{"compound": "Pd₂Al", "space_group": "I4/mmm", "method": "MACE-MPA-0 (machine-learned potential)", "volume per atom [Å^3/atom]": 15}